Relaxed structures from a DFT study of the Ga vacancy at the perfect screw dislocation in GaAs (F-43m)

They can include metastable forms and reference structures, such as a clean host or a free molecule. Learned potentials proposed many of the starting structures, and made any amorphous part.

The defect in the dipole's cell (As288Ga287, charge +1), relaxed in r2SCAN:
575
Lattice="21.2493 -19.6576 2.0034 20.655 19.6576 -2.0062 0 0 16.0337" pbc="T T T"
Ga 30.112 10.243 -0.964
Ga 13.838 6.892 -0.681
As 13.84 9.349 -0.75
As 27.782 9.469 -0.747
As 25.465 6.197 -0.57
Ga 16.154 10.183 -0.596
Ga 23.128 10.259 -0.567
As 16.146 12.64 -0.551
Ga 25.432 13.551 -0.587
As 18.517 6.126 -0.51
Ga 20.828 6.965 -0.493
As 20.813 9.421 -0.53
As 23.115 12.715 -0.501
Ga 18.456 13.481 -0.463
Ga 18.55 3.673 -0.368
As 18.419 15.934 -0.3
Ga 20.72 16.786 -0.275
As 38.437 -0.461 0.043
As 20.613 19.232 0.018
Ga 40.718 0.399 0.052
Ga 5.77 0.477 0.125
Ga 14.131 -2.951 0.381
Ga 27.991 -2.862 0.442
As 5.68 2.918 0.392
Ga 35.999 3.614 0.445
As 33.685 2.737 0.597
Ga 7.999 3.688 0.624
As 11.86 -3.877 0.696
As 8.006 6.156 0.734
As 30.404 -6.969 0.821
Ga 11.818 -6.292 0.777
Ga 31.299 6.955 0.908
As 10.334 9.396 0.976
As 31.297 9.412 0.987
As 9.465 -6.962 1.126
Ga 10.328 6.932 1.06
Ga 32.714 -6.181 1.176
As 32.716 -3.711 1.235
As 28.954 6.243 1.221
Ga 12.661 10.177 1.209
As 12.731 2.785 1.327
Ga 28.933 3.823 1.281
Ga 26.621 10.276 1.302
As 15.02 6.094 1.369
As 17.325 9.381 1.424
As 24.301 9.454 1.425
As 26.62 12.737 1.372
Ga 14.973 13.465 1.439
Ga 7.037 -2.77 1.535
Ga 15.035 3.635 1.515
As 21.998 6.157 1.524
Ga 17.335 6.925 1.471
Ga 24.307 6.999 1.451
Ga 19.638 10.219 1.475
As 19.622 12.673 1.532
Ga 21.933 13.514 1.528
As 4.736 -3.645 1.594
Ga 35.03 -2.922 1.589
As 26.647 2.935 1.551
As 10.716 -0.565 1.661
As 19.723 2.853 1.678
Ga 22.023 3.704 1.662
As 21.89 15.966 1.693
Ga 26.563 0.492 1.813
Ga 12.953 0.37 1.916
As 34.864 -0.49 1.978
As 17.525 -0.448 2.024
As 24.333 -0.398 1.962
Ga 2.247 0.431 2.033
Ga 19.821 0.408 1.973
Ga 37.189 0.363 2.05
As 6.948 -0.335 2.104
As 20 -16.808 2.309
Ga 22.304 -15.957 2.319
As 22.201 -3.691 2.28
Ga 17.581 -2.9 2.274
Ga 24.498 -2.839 2.305
As 19.927 -6.987 2.441
Ga 22.236 -6.145 2.441
As 15.279 -3.749 2.404
As 37.158 2.809 2.409
Ga 4.524 3.724 2.415
As 22.281 -13.503 2.451
Ga 17.63 -12.741 2.5
Ga 24.592 -12.67 2.52
As 17.623 -10.283 2.547
As 24.589 -10.211 2.546
Ga 19.937 -9.444 2.495
Ga 15.287 -6.203 2.541
As 29.253 -3.665 2.539
As 15.312 -13.581 2.599
As 26.903 -6.92 2.591
Ga 10.615 -2.911 2.615
Ga 26.901 -9.377 2.674
As 9.174 3.009 2.725
Ga 32.535 3.608 2.73
Ga 12.972 -9.474 2.765
As 12.975 -7.025 2.777
Ga 29.229 -6.13 2.758
As 30.006 0.553 2.751
As 32.467 6.079 2.84
Ga 30.119 10.248 3.044
Ga 9.071 0.604 3.07
As 11.523 6.106 3.131
As 33.913 -7.022 3.192
Ga 8.292 -6.097 3.194
Ga 31.523 -2.827 3.172
As 30.144 2.954 3.231
Ga 11.525 3.637 3.227
Ga 13.841 6.919 3.33
Ga 27.796 6.99 3.287
As 13.831 9.384 3.26
As 27.795 9.449 3.276
As 8.316 -3.627 3.368
Ga 16.152 10.195 3.409
Ga 23.123 10.254 3.444
Ga 25.428 13.546 3.415
As 18.508 6.115 3.499
As 25.479 6.184 3.451
Ga 20.818 6.96 3.517
As 20.81 9.415 3.478
As 16.139 12.652 3.451
As 23.113 12.708 3.505
Ga 18.452 13.489 3.543
As 36.184 -3.737 3.6
As 16.225 2.813 3.58
Ga 18.535 3.66 3.645
Ga 25.502 3.732 3.575
Ga 38.486 -2.896 3.721
Ga 3.537 -2.838 3.659
As 23.204 2.889 3.687
As 18.408 15.943 3.7
Ga 20.712 16.79 3.731
As 27.882 -0.305 3.775
As 38.34 -0.455 4.042
As 3.372 -0.4 4.008
As 21.005 -0.417 4.005
Ga 16.278 0.375 3.965
Ga 23.293 0.446 3.983
As 20.605 19.237 4.017
As 13.948 -0.48 4.068
Ga 33.697 0.306 4.084
Ga 5.643 0.435 4.086
Ga 40.662 0.393 4.056
As 23.467 -16.776 4.302
Ga 18.815 -16.001 4.343
As 18.752 -3.723 4.291
Ga 21.052 -2.868 4.262
As 31.439 -0.642 4.29
Ga 18.769 -6.179 4.441
As 25.71 -3.619 4.373
Ga 14.085 -2.925 4.388
Ga 28.032 -2.787 4.385
As 5.704 2.904 4.401
As 18.798 -13.543 4.483
As 25.757 -13.479 4.532
Ga 21.112 -12.698 4.464
As 21.109 -10.238 4.501
Ga 23.425 -9.398 4.533
As 16.459 -7.023 4.53
As 23.423 -6.934 4.47
Ga 35.956 3.613 4.472
Ga 16.459 -9.48 4.569
Ga 25.741 -6.093 4.55
Ga 14.145 -12.774 4.651
Ga 28.072 -12.661 4.699
As 14.145 -10.319 4.717
As 28.075 -10.205 4.701
As 11.75 -3.66 4.681
As 33.65 2.751 4.669
Ga 7.994 3.829 4.683
As 30.406 -6.966 4.833
Ga 11.764 -6.145 4.777
As 7.987 6.252 4.756
Ga 30.402 -9.429 4.927
Ga 31.299 6.935 4.916
As 10.337 9.414 4.984
As 31.294 9.396 4.986
As 9.456 -6.946 5.14
Ga 10.333 6.952 5.064
Ga 32.74 -6.247 5.169
As 32.77 -3.786 5.174
As 28.999 6.102 5.23
Ga 12.657 10.204 5.234
Ga 26.612 10.281 5.301
As 12.723 2.734 5.365
Ga 28.996 3.62 5.414
As 15.014 6.077 5.372
As 17.323 9.379 5.426
As 24.297 9.448 5.431
As 26.605 12.733 5.379
Ga 7.058 -2.811 5.508
Ga 15.03 3.611 5.53
As 21.992 6.158 5.529
Ga 17.329 6.92 5.478
Ga 24.302 6.993 5.46
Ga 19.638 10.22 5.481
As 19.627 12.677 5.533
Ga 14.976 13.464 5.45
Ga 21.94 13.52 5.532
As 4.744 -3.659 5.594
Ga 35.035 -2.896 5.624
As 26.672 2.904 5.596
Ga 9.036 0.552 5.677
As 19.722 2.853 5.679
Ga 22.023 3.707 5.666
As 21.903 15.975 5.691
Ga 19.804 0.405 5.944
As 17.519 -0.457 5.968
As 6.826 -0.391 6.034
As 24.563 -0.371 5.989
Ga 26.915 0.484 5.958
As 34.796 -0.495 6.104
Ga 12.856 0.329 6.13
Ga 37.127 0.349 6.104
Ga 2.253 0.434 6.064
As 19.98 -16.813 6.318
Ga 22.29 -15.968 6.324
As 22.238 -3.673 6.296
Ga 17.572 -2.905 6.266
Ga 24.544 -2.813 6.341
As 15.272 -3.758 6.382
As 37.14 2.8 6.422
Ga 4.523 3.724 6.394
As 22.279 -13.51 6.458
Ga 17.623 -12.74 6.511
Ga 24.593 -12.668 6.529
Ga 19.94 -9.437 6.506
As 19.94 -6.978 6.454
Ga 15.284 -6.212 6.534
Ga 22.252 -6.132 6.454
As 15.307 -13.581 6.622
As 17.626 -10.28 6.561
As 24.59 -10.209 6.554
As 26.903 -6.925 6.6
As 29.19 -3.645 6.583
Ga 12.967 -9.482 6.737
Ga 26.91 -9.392 6.677
As 12.966 -7.027 6.722
As 9.169 2.867 6.655
Ga 29.229 -6.136 6.776
Ga 10.612 -3.015 6.828
Ga 32.449 3.671 6.813
As 32.479 6.126 6.863
Ga 30.113 10.233 7.046
Ga 31.528 -3.256 7.144
As 10.699 -0.589 7.083
As 11.508 6.102 7.132
As 33.901 -6.987 7.236
Ga 8.271 -6.107 7.213
Ga 11.48 3.638 7.201
Ga 27.797 6.99 7.242
As 30.218 2.743 7.346
Ga 13.837 6.898 7.329
As 13.838 9.357 7.253
As 27.79 9.442 7.255
As 8.273 -3.651 7.406
As 25.481 6.176 7.446
Ga 16.154 10.186 7.415
Ga 23.127 10.262 7.449
Ga 25.432 13.555 7.427
As 18.514 6.127 7.506
Ga 20.824 6.968 7.524
As 20.812 9.423 7.486
As 16.148 12.642 7.453
As 23.115 12.718 7.514
Ga 18.459 13.482 7.546
As 36.192 -3.742 7.614
As 16.247 2.819 7.593
Ga 18.545 3.675 7.647
Ga 25.498 3.725 7.6
Ga 38.494 -2.9 7.734
Ga 3.554 -2.828 7.658
As 23.195 2.887 7.683
As 18.427 15.935 7.701
Ga 20.728 16.787 7.731
Ga 23.29 0.438 7.929
As 38.372 -0.456 8.033
As 3.47 -0.385 8.015
As 20.982 -0.412 7.978
As 28.191 -0.358 7.983
Ga 16.437 0.383 7.964
As 20.627 19.235 7.993
As 14.195 -0.503 8.053
Ga 33.269 0.297 8.136
Ga 40.673 0.4 8.05
Ga 5.777 0.479 8.136
As 23.462 -16.772 8.309
As 18.74 -3.713 8.292
Ga 21.043 -2.861 8.257
Ga 18.798 -16.007 8.355
Ga 18.763 -6.169 8.445
As 25.732 -3.643 8.396
Ga 14.128 -2.953 8.396
As 5.683 2.919 8.406
As 18.793 -13.548 8.491
As 25.761 -13.476 8.542
Ga 21.108 -12.704 8.469
As 21.109 -10.245 8.507
Ga 23.423 -9.402 8.544
As 16.451 -7.007 8.538
As 23.425 -6.943 8.48
Ga 28.038 -2.774 8.516
Ga 30.626 0.431 8.499
Ga 35.956 3.616 8.482
Ga 16.456 -9.463 8.577
Ga 25.74 -6.103 8.569
Ga 8.001 3.689 8.639
Ga 14.145 -12.734 8.665
Ga 28.07 -12.638 8.742
As 14.135 -10.273 8.726
As 28.077 -10.184 8.728
As 11.858 -3.88 8.71
As 33.644 2.771 8.689
As 8.008 6.157 8.749
Ga 11.816 -6.296 8.791
Ga 30.411 -9.42 8.942
As 30.406 -6.948 8.854
Ga 31.299 6.967 8.927
As 10.336 9.397 8.993
As 31.298 9.422 9.003
As 9.464 -6.97 9.138
Ga 10.329 6.933 9.075
Ga 32.712 -6.137 9.197
As 28.969 6.214 9.217
Ga 12.663 10.179 9.211
As 32.694 -3.609 9.308
As 12.729 2.784 9.342
Ga 28.995 3.78 9.272
Ga 26.624 10.272 9.302
As 15.018 6.096 9.379
As 17.324 9.384 9.436
As 24.302 9.454 9.434
As 26.621 12.735 9.38
Ga 14.982 13.464 9.444
Ga 7.038 -2.77 9.55
Ga 15.032 3.637 9.527
As 21.998 6.158 9.533
Ga 17.333 6.927 9.485
Ga 24.31 6.999 9.456
Ga 19.637 10.221 9.49
As 19.622 12.676 9.545
Ga 21.933 13.517 9.543
As 4.737 -3.643 9.608
Ga 35.043 -2.862 9.612
As 26.699 2.897 9.574
As 10.713 -0.566 9.677
As 19.719 2.855 9.686
Ga 22.02 3.703 9.666
As 21.892 15.969 9.706
Ga 26.762 0.43 9.842
Ga 12.95 0.369 9.931
As 17.523 -0.447 10.03
As 24.455 -0.388 9.957
As 34.832 -0.428 9.958
Ga 2.258 0.434 10.029
Ga 19.819 0.408 9.968
As 6.949 -0.336 10.119
Ga 37.177 0.39 10.052
As 19.986 -16.809 10.321
Ga 22.295 -15.959 10.332
As 22.215 -3.684 10.294
Ga 17.581 -2.898 10.284
Ga 24.515 -2.829 10.325
As 15.279 -3.746 10.417
As 37.163 2.829 10.427
Ga 4.526 3.724 10.427
As 22.277 -13.504 10.465
Ga 17.624 -12.74 10.519
Ga 24.59 -12.668 10.535
Ga 19.938 -9.441 10.51
As 19.933 -6.983 10.456
Ga 22.243 -6.139 10.456
As 15.307 -13.575 10.625
As 17.625 -10.28 10.563
As 24.592 -10.208 10.563
As 26.914 -6.91 10.618
Ga 15.288 -6.199 10.555
As 29.272 -3.636 10.627
Ga 10.614 -2.912 10.63
Ga 26.905 -9.368 10.694
As 9.174 3.008 10.741
Ga 12.974 -9.468 10.781
As 12.977 -7.02 10.792
Ga 29.242 -6.108 10.803
Ga 32.486 3.691 10.768
As 32.48 6.142 10.875
Ga 30.071 0.632 11.024
Ga 9.07 0.603 11.088
As 11.524 6.104 11.147
Ga 30.118 10.256 11.058
As 33.919 -7.018 11.2
Ga 8.292 -6.098 11.207
Ga 11.525 3.636 11.242
As 30.14 3.042 11.282
Ga 13.842 6.918 11.341
Ga 27.794 7.004 11.266
As 13.832 9.38 11.268
As 27.793 9.46 11.278
As 8.315 -3.628 11.383
Ga 31.542 -2.88 11.39
As 25.48 6.185 11.45
Ga 16.152 10.194 11.423
Ga 25.428 13.544 11.428
As 18.506 6.118 11.513
Ga 20.819 6.961 11.527
As 20.809 9.416 11.492
Ga 23.123 10.256 11.455
As 16.142 12.651 11.462
As 23.111 12.711 11.52
As 36.213 -3.739 11.59
As 16.222 2.816 11.593
Ga 25.499 3.732 11.551
Ga 18.454 13.488 11.558
Ga 38.517 -2.896 11.726
Ga 3.539 -2.836 11.674
As 23.198 2.891 11.684
Ga 18.533 3.662 11.654
As 18.42 15.942 11.715
Ga 20.722 16.792 11.747
As 27.937 -0.338 11.903
Ga 23.283 0.443 11.929
As 3.37 -0.397 12.016
As 20.997 -0.418 11.987
As 38.431 -0.446 11.987
Ga 16.277 0.377 11.974
Ga 40.729 0.402 12.036
As 20.619 19.239 12.031
As 13.948 -0.479 12.081
Ga 5.641 0.434 12.099
Ga 33.923 0.369 12.13
As 23.47 -16.775 12.311
As 18.748 -3.72 12.302
Ga 21.046 -2.866 12.264
Ga 18.821 -15.995 12.361
As 25.696 -3.642 12.394
Ga 14.085 -2.922 12.403
As 31.683 -0.55 12.412
As 5.703 2.903 12.416
As 18.801 -13.538 12.5
As 25.757 -13.479 12.546
Ga 21.113 -12.698 12.48
As 21.107 -10.24 12.516
As 16.462 -7.013 12.545
As 23.414 -6.943 12.487
Ga 18.771 -6.174 12.453
Ga 27.993 -2.773 12.456
Ga 35.99 3.646 12.492
Ga 16.466 -9.466 12.584
Ga 23.421 -9.403 12.55
Ga 25.727 -6.103 12.574
Ga 14.153 -12.742 12.671
Ga 28.072 -12.664 12.714
As 14.154 -10.294 12.736
As 28.075 -10.21 12.719
As 11.75 -3.657 12.697
As 33.684 2.797 12.661
Ga 7.993 3.826 12.698
Ga 11.765 -6.141 12.792
As 7.985 6.248 12.772
Ga 30.401 -9.436 12.947
As 30.414 -6.98 12.861
Ga 31.291 6.967 12.932
As 10.34 9.401 13.002
As 31.293 9.42 13.011
Ga 10.332 6.944 13.081
As 9.456 -6.94 13.156
Ga 32.762 -6.298 13.203
As 32.812 -3.88 13.27
Ga 28.932 3.751 13.327
As 28.964 6.2 13.254
Ga 12.666 10.174 13.255
Ga 26.611 10.282 13.312
As 12.724 2.735 13.383
As 15.013 6.079 13.389
As 17.321 9.381 13.444
As 24.296 9.451 13.442
As 26.605 12.735 13.394
Ga 7.055 -2.811 13.526
Ga 15.032 3.612 13.547
As 21.992 6.159 13.539
Ga 17.33 6.92 13.495
Ga 24.302 6.997 13.46
Ga 19.638 10.22 13.498
Ga 14.983 13.445 13.47
As 4.741 -3.659 13.61
Ga 35.08 -2.95 13.622
As 26.638 2.934 13.587
As 19.624 12.677 13.553
Ga 21.938 13.52 13.551
Ga 9.032 0.55 13.697
As 19.717 2.855 13.689
Ga 22.017 3.706 13.666
As 21.899 15.976 13.715
Ga 26.702 0.494 13.82
Ga 19.801 0.406 13.939
As 17.517 -0.455 13.976
As 35.141 -0.504 14.009
As 24.422 -0.384 13.979
As 6.82 -0.391 14.052
Ga 12.86 0.33 14.147
Ga 2.263 0.433 14.081
Ga 37.383 0.379 14.072
As 20.003 -16.808 14.326
Ga 22.306 -15.964 14.337
As 22.207 -3.683 14.308
Ga 17.57 -2.903 14.279
Ga 24.504 -2.828 14.334
As 15.271 -3.754 14.398
As 37.198 2.816 14.421
Ga 4.524 3.722 14.411
As 22.284 -13.508 14.473
Ga 17.636 -12.727 14.529
Ga 24.595 -12.67 14.545
Ga 19.941 -9.436 14.522
As 19.931 -6.98 14.47
Ga 22.24 -6.14 14.467
As 15.321 -13.556 14.639
As 17.628 -10.271 14.577
As 24.587 -10.215 14.57
As 26.897 -6.94 14.615
Ga 15.286 -6.207 14.551
As 29.22 -3.673 14.582
Ga 26.905 -9.399 14.694
As 12.967 -7.017 14.74
As 9.167 2.866 14.673
Ga 12.969 -9.469 14.755
Ga 29.216 -6.134 14.787
Ga 10.613 -3.013 14.846
Ga 32.484 3.652 14.773
As 32.466 6.114 14.871
As 31.701 -0.63 14.971
As 10.701 -0.588 15.101
Ga 8.271 -6.105 15.23
Ga 31.554 -3.065 15.164
Ga 11.479 3.636 15.219
As 11.508 6.099 15.151
As 33.919 -7.035 15.265
As 30.129 2.946 15.316
Ga 27.773 7.026 15.272
As 8.273 -3.649 15.424
As 36.217 -3.761 15.633
As 16.25 2.82 15.612
Ga 25.467 3.751 15.585
Ga 3.551 -2.83 15.68
As 23.175 2.894 15.697
Ga 38.513 -2.905 15.751
As 27.717 -0.434 15.929
Ga 33.836 0.322 15.945
Ga 23.219 0.446 15.934
As 3.46 -0.387 16.043
As 20.935 -0.418 15.996
Ga 16.446 0.384 15.982
Ga 29.862 0.61 15.965
As 14.201 -0.501 16.072
As 23.467 -16.773 16.327
As 18.729 -3.717 16.311
Ga 21.028 -2.866 16.274
Ga 18.841 -15.987 16.368
As 25.679 -3.67 16.396
As 18.81 -13.535 16.507
Ga 21.12 -12.698 16.486
As 21.108 -10.243 16.525
As 23.407 -6.954 16.496
Ga 18.758 -6.173 16.463
As 25.76 -13.479 16.559
Ga 16.454 -9.467 16.595
Ga 23.42 -9.41 16.559
As 16.446 -7.01 16.556
Ga 25.718 -6.127 16.576
Ga 14.141 -12.738 16.678
As 14.13 -10.277 16.743
As 28.073 -10.194 16.744
Ga 28.068 -12.644 16.759
Ga 30.406 -9.432 16.955
